Within hybrid DFT (HSE06), a defect pair of boron incorporated on the carbon sublattice and vanadium incorporated on the silicon sublattice in 4H-SiC (remark: at or just beyond a band edge in HSE06) is found to have a (0/+) thermodynamic transition level above the valence band edge of -0.05 eV and a (0/+) thermodynamic transition level below the conduction band edge of 3.19 eV.